## Pca2₁ ZrO₂ with 3.12% Sr on cation sites, compensated by vacancies on 1.56% of O sites, ε = 0% (biaxial), (001) film, Zr₃₁SrO₆₃ SQS supercell, uniform P reversal, oxygen moving across the cation planes via a Pbcm structure
PBEsol results
remark: not checked against measurements
activation barrier for ferroelectric switching: 135.1 meV per formula unit
energy offset of the reversed-polarization state from the starting state, without dopant migration: -0.1 meV per formula unit
½ΔP on switching, c-axis component: 64.6 μC/cm2

## Pca2₁ HfO₂ with 6.25% B on cation sites, compensated by vacancies on 1.56% of O sites, fully relaxed, one Hf₃₀B₂O₆₃ SQS, uniform shift-across (SA) switching path through Pbcm, O passing through the cation planes
HSE06 on r2SCAN+rVV10 geometries results
remark: not checked against measurements
activation barrier for ferroelectric switching: 247.6 meV per formula unit

## polar o-Hf₀.₅Zr₀.₅O₂ with 6.25% of the cations replaced by Ti, ε = +1% (biaxial), (001) film, Hf₁₅Zr₁₅Ti₂O₆₄ SQS supercell, uniform P reversal, oxygen moving across the cation planes via a Pbcm structure
HSE06 on r2SCAN+rVV10 geometries results
remark: not checked against measurements
activation barrier for ferroelectric switching: 180.7 meV per formula unit

## Mg-doped wurtzite ZnO with Mg on 66.7% of cation sites, (0001) layer, 0% biaxial strain, one quasi-random Mg₃₂Zn₁₆O₄₈ structure, lowest polarization-inversion path found with no constraint on the path, 48 formula units
HSE06 on r2SCAN+rVV10 geometries results
remark: not checked against measurements
activation barrier for ferroelectric switching: 53.2 meV per formula unit

## polar orthorhombic ZrO₂ (space group Pca2_1) with 6.25% of the cations replaced by Al and 3.12% of the anions replaced by F, zero external stress, single Zr₃₀Al₂O₆₂F₂ SQS cell, lowest-lying free (unconstrained) switching path found, 32-f.u. cell
HSE06 on r2SCAN+rVV10 geometries results
remark: not checked against measurements
activation barrier for ferroelectric switching: 32.2 meV per formula unit

## HfO₂ in the polar orthorhombic Pca2₁ phase with Y on 6.25% of the cation sublattice, layered by filling adjacent cation planes ⊥ b in turn, and charge-compensating vacancies on 1.56% of O sites, Hf₃₀Y₂O₆₃ simulation cell under stress-free conditions, homogeneous 180° switching with the roles of the ferroelectric and spacer layers reversed
r²SCAN results
remark: not checked against measurements; another path to the same state is lower
activation barrier for ferroelectric switching: 73.9 meV per formula unit

## wurtzite-structure AlN containing 25 at.% calcium and 25 at.% zirconium relative to total cations, zero pressure, single Al₂₄Ca₁₂Zr₁₂N₄₈ SQS realization, uniform (no nucleation or domain walls) switching through the layered hexagonal structure
r²SCAN results
remark: not checked against measurements
activation barrier for ferroelectric switching: 118.7 meV per formula unit
energy offset of the reversed-polarization state from the starting state, without dopant migration: -6.1 meV per formula unit
½ΔP on switching, c-axis component: 93.0 μC/cm2

## Pca2₁ Hf₀.₅Zr₀.₅O₂ with 6.25% Sc on cation sites, compensated by vacancies on 1.56% of O sites, (001) epitaxial film, biaxial strain of -2%, alloy modelled by one Hf₁₅Zr₁₅Sc₂O₆₃ SQS, spatially uniform switching via a tetragonal structure
LDA results
remark: not checked against measurements
activation barrier for ferroelectric switching: 39.1 meV per formula unit
energy offset of the reversed-polarization state from the starting state, without dopant migration: 6.2 meV per formula unit
½ΔP on switching, c-axis component: 57.4 μC/cm2